Relaxed structures from a DFT study of the ligand transfer F* + CH3COOH → CH3COO* + HF, which hands CH3COO to a top Hf atom (originally bonded to 5 F and 3 O) on fluorinated monoclinic HfO2(-111), with 18.3 F per nm²

They can include metastable forms and reference structures, such as a clean host or a free molecule. Learned potentials proposed many of the starting structures, and made any amorphous part.

A slab (C2F48H4Hf36O50), relaxed in r2SCAN+rVV10 with the first 48 atoms held:
140
Lattice="11.8704 0 0 -4.9449 11.0328 0 0 0 27.5" pbc="T T F"
F 9.338 1.95 6.002
F 3.736 5.632 6
F -1.868 9.308 6
F 6.496 1.331 6.55
F 0.893 5.012 6.549
F 7.156 8.689 6.55
F 2.478 2.904 6.79
F 8.741 6.584 6.793
F 3.136 10.257 6.793
F -0.059 2.375 6.91
F 6.208 6.051 6.912
F 0.603 9.726 6.913
F 7.902 3.656 7.112
F 2.297 7.333 7.113
F -3.308 11.009 7.113
F 10.588 0.273 7.436
F 4.982 3.952 7.436
F -0.624 7.63 7.437
O 4.238 0.622 7.831
Hf 9.644 2.478 7.787
O -1.368 4.301 7.831
Hf 4.039 6.155 7.787
O 4.898 7.978 7.832
Hf -1.566 9.832 7.786
Hf 6.326 0.195 8.047
Hf 0.721 3.875 8.045
Hf 6.986 7.552 8.046
Hf 3.796 2.488 8.232
Hf -1.809 6.166 8.234
Hf 4.457 9.844 8.233
F 8.348 0.873 8.5
F 2.743 4.551 8.499
F -2.862 8.229 8.502
Hf 0.484 0.349 8.714
Hf 6.749 4.027 8.713
Hf 1.143 7.705 8.713
F 1.806 2.053 8.871
O 5.873 2.157 8.941
F 8.072 5.729 8.873
O 0.267 5.835 8.941
F 2.467 9.407 8.875
O 6.533 9.512 8.942
O -0.677 2.062 9.205
O 5.588 5.74 9.205
O -0.017 9.419 9.206
O 8.494 3.226 9.455
O 2.889 6.904 9.455
O -2.716 10.583 9.456
O 3.813 2.906 10.173
O -1.792 6.596 10.165
O 4.472 10.268 10.188
O 6.616 0.211 10.516
O 0.999 3.878 10.477
O 7.255 7.565 10.486
O 0.209 0.252 10.822
O 6.482 3.924 10.816
O 0.871 7.608 10.816
Hf 5.493 1.981 11.113
Hf -0.097 5.647 11.085
Hf 6.151 9.339 11.131
O -1.404 4.102 11.244
O 4.206 0.424 11.27
Hf -0.287 2.317 11.292
Hf 5.97 5.991 11.277
O 4.868 7.771 11.284
Hf 0.378 9.681 11.304
O 9.632 1.688 11.54
Hf 8.538 3.477 11.495
O 4.021 5.362 11.502
Hf 2.917 7.137 11.502
O -1.566 9.042 11.545
Hf -2.678 10.823 11.514
Hf 2.76 3.804 11.727
Hf -2.858 7.488 11.703
Hf 8.382 0.108 11.758
O 1.772 1.847 11.978
O 8.013 5.535 11.979
O 2.429 9.194 11.994
O 1.631 5.572 12.333
O -3.954 9.26 12.337
O 7.251 1.907 12.374
O -1.179 6.522 12.628
O 4.461 2.893 12.656
O 5.081 10.185 12.71
O -0.234 2.638 13.323
O 5.969 6.183 13.343
O 0.439 9.996 13.351
O 2.612 0.031 13.629
O 8.868 3.741 13.599
O 3.265 7.326 13.587
O -3.233 7.286 13.831
F 0.15 0.088 13.925
O 2.363 3.631 13.862
F 0.798 7.431 13.919
O 3.034 10.946 13.925
Hf 1.474 1.775 14.057
Hf 7.736 5.452 14.071
Hf 2.144 9.1 14.072
F 6.425 3.698 14.2
F -0.121 4.922 14.326
F 6.231 8.528 14.33
F 5.463 1.334 14.419
Hf 7.634 1.907 14.586
Hf -1.181 6.955 14.569
O 9.676 1.516 14.714
Hf 4.377 3.298 14.673
Hf 1.915 5.62 14.721
Hf -3.603 9.264 14.723
Hf 5.172 10.64 14.739
O -1.508 8.848 14.847
Hf -1.402 3.339 15.035
O 3.973 5.205 14.961
Hf 4.852 6.985 14.982
Hf -0.718 10.7 15.071
F 3.967 9.024 15.227
F 3.166 1.791 15.386
F -2.371 5.475 15.375
F 0.3 2.09 15.672
F 6.613 5.906 15.691
F 1.045 9.523 15.702
F 8.411 3.297 15.915
F 2.658 7.114 15.902
F 0.138 6.577 16.019
F 6.73 10.119 15.978
F -2.733 10.642 15.975
F 7.159 1.043 16.204
F 1.743 4.466 16.222
F 8.254 8.048 16.206
F 5.265 3.135 16.359
F -1.075 3.784 16.844
F 5.141 7.553 16.83
O 4.524 10.937 16.778
F 4.562 0.15 16.867
H 4.552 8.751 17.723
C 4.142 10.623 17.92
O 4.174 9.407 18.368
H 7.479 0.724 18.602
H 9.019 1.566 18.67
C 8.538 0.606 18.847
H 8.635 0.286 19.88

A slab (C2F48H4Hf36O50), relaxed in r2SCAN+rVV10 with the first 48 atoms held:
140
Lattice="11.8704 0 0 -4.9449 11.0328 0 0 0 27.5" pbc="T T F"
F 9.338 1.95 6.002
F 3.736 5.632 6
F -1.868 9.308 6
F 6.496 1.331 6.55
F 0.893 5.012 6.549
F 7.156 8.689 6.55
F 2.478 2.904 6.79
F 8.741 6.584 6.793
F 3.136 10.257 6.793
F -0.059 2.375 6.91
F 6.208 6.051 6.912
F 0.603 9.726 6.913
F 7.902 3.656 7.112
F 2.297 7.333 7.113
F -3.308 11.009 7.113
F 10.588 0.273 7.436
F 4.982 3.952 7.436
F -0.624 7.63 7.437
O 4.238 0.622 7.831
Hf 9.644 2.478 7.787
O -1.368 4.301 7.831
Hf 4.039 6.155 7.787
O 4.898 7.978 7.832
Hf -1.566 9.832 7.786
Hf 6.326 0.195 8.047
Hf 0.721 3.875 8.045
Hf 6.986 7.552 8.046
Hf 3.796 2.488 8.232
Hf -1.809 6.166 8.234
Hf 4.457 9.844 8.233
F 8.348 0.873 8.5
F 2.743 4.551 8.499
F -2.862 8.229 8.502
Hf 0.484 0.349 8.714
Hf 6.749 4.027 8.713
Hf 1.143 7.705 8.713
F 1.806 2.053 8.871
O 5.873 2.157 8.941
F 8.072 5.729 8.873
O 0.267 5.835 8.941
F 2.467 9.407 8.875
O 6.533 9.512 8.942
O -0.677 2.062 9.205
O 5.588 5.74 9.205
O -0.017 9.419 9.206
O 8.494 3.226 9.455
O 2.889 6.904 9.455
O -2.716 10.583 9.456
O 3.812 2.904 10.174
O -1.791 6.597 10.164
O 4.471 10.268 10.189
O 6.617 0.212 10.518
O 0.998 3.877 10.478
O 7.255 7.564 10.487
O 0.208 0.253 10.822
O 6.483 3.923 10.816
O 0.872 7.61 10.817
Hf 5.489 1.983 11.116
Hf -0.097 5.647 11.085
Hf 6.151 9.339 11.131
O -1.404 4.101 11.247
O 4.206 0.424 11.272
Hf -0.287 2.317 11.293
Hf 5.97 5.99 11.28
O 4.87 7.772 11.287
Hf 0.379 9.681 11.307
O 9.63 1.686 11.542
Hf 8.539 3.476 11.491
O 4.02 5.361 11.498
Hf 2.919 7.137 11.505
O -1.565 9.042 11.546
Hf -2.679 10.823 11.513
Hf 2.762 3.804 11.729
Hf -2.857 7.488 11.702
Hf 8.38 0.105 11.758
O 1.771 1.847 11.978
O 8.023 5.531 11.975
O 2.432 9.196 11.998
O 1.629 5.57 12.332
O -3.953 9.261 12.335
O 7.25 1.908 12.38
O -1.182 6.52 12.625
O 4.464 2.898 12.658
O 5.08 10.188 12.711
O -0.239 2.636 13.326
O 5.976 6.169 13.341
O 0.443 9.998 13.354
O 2.611 0.031 13.627
O 8.854 3.715 13.602
O 3.257 7.317 13.582
O -3.233 7.288 13.832
F 0.152 0.088 13.927
O 2.363 3.63 13.861
F 0.786 7.439 13.914
O 3.034 10.953 13.938
Hf 1.473 1.777 14.056
Hf 7.737 5.449 14.065
Hf 2.149 9.088 14.077
F 6.423 3.695 14.23
F -0.121 4.927 14.322
F 6.242 8.525 14.329
F 5.47 1.342 14.423
Hf 7.653 1.919 14.567
Hf -1.186 6.96 14.568
Hf 4.37 3.308 14.683
Hf 1.915 5.632 14.71
Hf -3.602 9.268 14.723
Hf 5.171 10.636 14.737
O 9.685 1.513 14.751
O -1.505 8.855 14.845
Hf -1.394 3.346 15.049
O 3.963 5.214 14.965
Hf 4.861 6.988 15.006
Hf -0.717 10.707 15.062
F 3.984 9.012 15.202
F 3.167 1.787 15.381
F -2.369 5.467 15.363
F 0.307 2.1 15.677
F 6.636 5.91 15.689
F 1.066 9.555 15.708
F 8.427 3.298 15.92
F 2.607 7.154 15.876
F 0.114 6.586 16.024
F 6.726 10.123 15.981
F -2.732 10.647 15.976
F 7.108 1.124 16.235
F 1.739 4.483 16.216
F -3.608 8.058 16.212
F 5.213 3.154 16.388
O 4.419 10.882 16.739
F -1.051 3.811 16.846
F 5.097 7.49 16.831
F 4.573 0.15 16.864
H 7.293 0.149 17.598
C 4.068 10.491 17.867
H 5.905 9.539 18.327
O 2.852 10.678 18.283
C 4.986 9.833 18.823
H 4.493 8.969 19.266
H 5.201 10.541 19.627

A slab (C2F48H4Hf36O50), relaxed in r2SCAN+rVV10 with the first 48 atoms held:
140
Lattice="11.8704 0 0 -4.9449 11.0328 0 0 0 27.5" pbc="T T F"
F 9.338 1.95 6.002
F 3.736 5.632 6
F -1.868 9.308 6
F 6.496 1.331 6.55
F 0.893 5.012 6.549
F 7.156 8.689 6.55
F 2.478 2.904 6.79
F 8.741 6.584 6.793
F 3.136 10.257 6.793
F -0.059 2.375 6.91
F 6.208 6.051 6.912
F 0.603 9.726 6.913
F 7.902 3.656 7.112
F 2.297 7.333 7.113
F -3.308 11.009 7.113
F 10.588 0.273 7.436
F 4.982 3.952 7.436
F -0.624 7.63 7.437
O 4.238 0.622 7.831
Hf 9.644 2.478 7.787
O -1.368 4.301 7.831
Hf 4.039 6.155 7.787
O 4.898 7.978 7.832
Hf -1.566 9.832 7.786
Hf 6.326 0.195 8.047
Hf 0.721 3.875 8.045
Hf 6.986 7.552 8.046
Hf 3.796 2.488 8.232
Hf -1.809 6.166 8.234
Hf 4.457 9.844 8.233
F 8.348 0.873 8.5
F 2.743 4.551 8.499
F -2.862 8.229 8.502
Hf 0.484 0.349 8.714
Hf 6.749 4.027 8.713
Hf 1.143 7.705 8.713
F 1.806 2.053 8.871
O 5.873 2.157 8.941
F 8.072 5.729 8.873
O 0.267 5.835 8.941
F 2.467 9.407 8.875
O 6.533 9.512 8.942
O -0.677 2.062 9.205
O 5.588 5.74 9.205
O -0.017 9.419 9.206
O 8.494 3.226 9.455
O 2.889 6.904 9.455
O -2.716 10.583 9.456
O 3.813 2.906 10.173
O -1.792 6.596 10.165
O 4.472 10.268 10.189
O 6.616 0.211 10.516
O 0.999 3.878 10.477
O 7.255 7.565 10.486
O 0.209 0.252 10.822
O 6.482 3.924 10.815
O 0.871 7.608 10.815
Hf 5.493 1.981 11.113
Hf -0.097 5.647 11.085
Hf 6.15 9.34 11.132
O -1.403 4.102 11.245
O 4.206 0.424 11.27
Hf -0.287 2.317 11.292
Hf 5.97 5.991 11.277
O 4.868 7.771 11.284
Hf 0.378 9.681 11.304
O 9.632 1.688 11.54
Hf 8.538 3.477 11.495
O 4.021 5.362 11.502
Hf 2.917 7.137 11.502
O -1.566 9.042 11.545
Hf -2.678 10.823 11.514
Hf 2.761 3.804 11.727
Hf -2.858 7.488 11.703
Hf 8.382 0.108 11.758
O 1.772 1.847 11.978
O 8.014 5.535 11.979
O 2.429 9.194 11.993
O 1.631 5.571 12.333
O -3.954 9.26 12.338
O 7.251 1.908 12.374
O -1.179 6.522 12.627
O 4.461 2.894 12.655
O 5.081 10.186 12.711
O -0.235 2.637 13.323
O 5.971 6.184 13.343
O 0.439 9.996 13.351
O 2.611 0.031 13.629
O 8.868 3.739 13.599
O 3.265 7.325 13.587
O -3.232 7.286 13.831
F 0.15 0.088 13.926
O 2.364 3.631 13.862
F 0.798 7.432 13.918
O 3.035 10.947 13.925
Hf 1.474 1.775 14.057
Hf 7.737 5.451 14.072
Hf 2.144 9.1 14.071
F 6.425 3.698 14.2
F -0.119 4.922 14.325
F 6.232 8.529 14.331
F 5.463 1.335 14.418
Hf 7.636 1.909 14.585
Hf -1.18 6.956 14.568
O 9.676 1.516 14.72
Hf 4.376 3.298 14.673
Hf 1.915 5.621 14.722
Hf -3.603 9.265 14.723
Hf 5.171 10.64 14.741
O -1.507 8.848 14.847
Hf -1.401 3.34 15.036
O 3.973 5.205 14.961
Hf 4.853 6.985 14.981
Hf -0.718 10.701 15.071
F 3.968 9.022 15.225
F 3.166 1.79 15.386
F -2.369 5.475 15.374
F 0.3 2.092 15.672
F 6.615 5.906 15.69
F 1.047 9.524 15.702
F 8.411 3.3 15.915
F 2.658 7.115 15.902
F 0.141 6.577 16.017
F 6.729 10.121 15.98
F -2.732 10.642 15.976
F 7.157 1.049 16.204
F 1.745 4.466 16.222
F 8.253 8.049 16.207
F 5.263 3.137 16.36
F -1.072 3.79 16.843
F 5.142 7.551 16.829
O 4.514 10.929 16.781
F 4.564 0.15 16.867
H 4.535 8.739 17.717
C 4.108 10.608 17.912
O 4.139 9.39 18.357
H 7.402 0.626 18.626
H 8.892 1.561 18.625
C 8.475 0.579 18.834
H 8.621 0.285 19.87

A slab (C2F47H3Hf36O50), relaxed in r2SCAN+rVV10 with the first 48 atoms held:
138
Lattice="11.8704 0 0 -4.9449 11.0328 0 0 0 27.5" pbc="T T F"
F 9.338 1.95 6.002
F 3.736 5.632 6
F -1.868 9.308 6
F 6.496 1.331 6.55
F 0.893 5.012 6.549
F 7.156 8.689 6.55
F 2.478 2.904 6.79
F 8.741 6.584 6.793
F 3.136 10.257 6.793
F -0.059 2.375 6.91
F 6.208 6.051 6.912
F 0.603 9.726 6.913
F 7.902 3.656 7.112
F 2.297 7.333 7.113
F -3.308 11.009 7.113
F 10.588 0.273 7.436
F 4.982 3.952 7.436
F -0.624 7.63 7.437
O 4.238 0.622 7.831
Hf 9.644 2.478 7.787
O -1.368 4.301 7.831
Hf 4.039 6.155 7.787
O 4.898 7.978 7.832
Hf -1.566 9.832 7.786
Hf 6.326 0.195 8.047
Hf 0.721 3.875 8.045
Hf 6.986 7.552 8.046
Hf 3.796 2.488 8.232
Hf -1.809 6.166 8.234
Hf 4.457 9.844 8.233
F 8.348 0.873 8.5
F 2.743 4.551 8.499
F -2.862 8.229 8.502
Hf 0.484 0.349 8.714
Hf 6.749 4.027 8.713
Hf 1.143 7.705 8.713
F 1.806 2.053 8.871
O 5.873 2.157 8.941
F 8.072 5.729 8.873
O 0.267 5.835 8.941
F 2.467 9.407 8.875
O 6.533 9.512 8.942
O -0.677 2.062 9.205
O 5.588 5.74 9.205
O -0.017 9.419 9.206
O 8.494 3.226 9.455
O 2.889 6.904 9.455
O -2.716 10.583 9.456
O 3.817 2.905 10.173
O -1.792 6.609 10.163
O 4.468 10.261 10.193
O 6.623 0.201 10.524
O 0.999 3.885 10.477
O 7.258 7.571 10.5
O 0.209 0.257 10.821
O 6.481 3.92 10.817
O 0.875 7.614 10.818
Hf 5.496 1.973 11.111
Hf -0.115 5.658 11.094
Hf 6.156 9.347 11.139
O -1.408 4.099 11.223
O 4.211 0.421 11.254
Hf -0.288 2.323 11.295
Hf 5.978 5.991 11.277
O 4.872 7.774 11.292
Hf 0.383 9.677 11.32
Hf 8.542 3.473 11.481
O 4.023 5.357 11.509
Hf 2.924 7.145 11.497
Hf -2.676 10.834 11.514
O 9.634 1.682 11.554
O -1.561 9.049 11.557
Hf 2.76 3.797 11.712
Hf -2.849 7.493 11.717
Hf 8.381 0.09 11.773
O 1.759 1.862 11.975
O 8.031 5.526 11.968
O 2.434 9.182 12.038
O 1.622 5.574 12.33
O -3.947 9.284 12.349
O 7.255 1.896 12.376
O -1.2 6.503 12.635
O 4.459 2.86 12.663
O 5.088 10.203 12.715
O -0.218 2.698 13.331
O 5.994 6.169 13.33
O 0.447 10.007 13.366
O 2.638 0.097 13.598
O 8.871 3.698 13.58
O 3.254 7.271 13.58
O -3.256 7.298 13.843
O 2.388 3.651 13.857
F 0.73 7.44 13.943
F 0.145 0.13 13.965
O 3.034 10.951 13.957
Hf 1.485 1.802 14.067
F 6.419 3.717 14.122
Hf 7.756 5.435 14.057
Hf 2.131 9.059 14.134
F 6.258 8.538 14.311
F -0.103 5.026 14.428
F 5.55 1.352 14.504
Hf 7.662 1.954 14.542
Hf 1.973 5.667 14.598
Hf -1.238 7.019 14.614
Hf 4.403 3.341 14.666
Hf -3.646 9.307 14.734
O 9.686 1.565 14.782
O -1.569 8.932 14.822
Hf 5.129 10.671 14.751
Hf -1.38 3.394 15.046
O 3.977 5.239 14.992
Hf 4.915 6.997 14.98
Hf -0.737 10.744 15.047
F 4.019 8.973 15.159
F -2.379 5.454 15.346
F 3.209 1.831 15.377
F 0.343 2.2 15.683
F 6.666 5.931 15.677
F 1.043 9.636 15.723
F 2.371 7.309 15.774
F 8.304 3.401 15.862
F -2.839 10.765 15.917
F 6.618 10.135 16.015
F 1.694 4.673 16.2
F -0.229 6.821 16.233
F -3.628 8.104 16.22
F 5.331 3.171 16.331
O 7.35 1.059 16.357
O 4.199 10.841 16.703
F 4.983 7.358 16.833
F 4.476 0.143 16.875
F -1.179 3.727 16.889
C 8.077 0.332 17.116
C 7.609 0.111 18.505
H 1.625 10.813 18.469
H 7.615 1.072 19.025
H 3.296 10.429 19.02
